[r²SCAN] Sc3SbTe2 [Immm, No. 71]: V/N = 25.5 Å³/atom
[HSE] InAsTe3 [C2/m, No. 12]: calculated minimum direct band gap = 1.18 eV, calculated band gap including spin-orbit coupling = 0.79 eV
[HSE] Ga2Se5 [C2/m, No. 12]: calculated band gap = 1.76 eV
[HSE] Ca3Ir2Ge2 [Pbcm]: calculated band gap = 0.00 eV
[B3LYP] In8MgBi8Sr7Ba8O48 [P1, No. 1]: V/N = 15.0 Å³/atom
[r²SCAN] Mg3NiGa3 [C2/m], (20-1) surface (remark: on (20−1), next to Mg and Ni): H2 dissociated-state energy with the fragments next to each other (r2SCAN meta-GGA) = -0.02 eV
[the study of adsorption in BEEF-vdW (on RPBE's structures)] SnPdNb2 [Immm, No. 71], (1 1 2) face: σ_BEEF-vdW(ΔE_ads(C)) = 0.33 eV, σ(E_ads) of CH3 from the BEEF-vdW ensemble = 0.12 eV, BEEF-vdW error estimate for the adsorption energy of C relative to that of CH3 = 0.37 eV
[r²SCAN] LiMn2Ni9 [P4/mmm]: average energy of a set of vacancies = 1.64 eV
[r2SCANh] TiCu8Ge7O8N8 [Cm, No. 8]: calculated band gap = 2.16 eV
[GGA-PBEsol] Zr3Ta2C5 [R-3m]: crystal density = 9.68 g cm⁻³, decomposition energy (negative if stable) = 6 meV atom⁻¹, total DOS at the Fermi energy = 0.27 per eV per atom
[HSE] CuRhS2O8 [C2/m, No. 12]: V/N = 13.2 Å³/atom
[HSE] Li2CaSiO4 [I-42m]: calculated minimum direct band gap = 7.73 eV